1. manganese bismuthide(10-10) (P6_3/mmc), 11.0 Å thick layer: PBEsol mean nearest-neighbour (NN) spacing 2.767 Å, height difference between the highest and lowest nuclei in the film 9.687 Å, shortest interatomic distance 2.714 Å
2. BiSbTe3 (Cm), sheet, 1 layer: PBE+D3(BJ) mean nearest-neighbour (NN) spacing 3.039 Å, thickness between the outermost atoms 7.604 Å, unit-cell parameter a 4.289 Å, lattice constant b 22.34 Å
3. wurtzite CdTe (P63mc), (10-10) surface, 15.8 Å film: PBEsol mean nearest-neighbour (NN) spacing 2.782 Å, height difference between the highest and lowest nuclei in the film 13.78 Å, shortest interatomic distance 2.706 Å
4. PtNi(11-20) (R-3m), 9.5 Å thick layer: PBE mean nearest-neighbour (NN) spacing 2.563 Å, height difference between the highest and lowest nuclei in the film 8.006 Å, shortest interatomic distance 2.489 Å